Task: estimate the r2SCAN result for an As interstitial defect in cobalt(II,III) sulfide (Co<sub>3</sub>S<sub>4</sub>) (space group #227).
Answer: M<sub>tot</sub>(host cell + one As atom) − M<sub>tot</sub>(host cell) 1.02 μ_B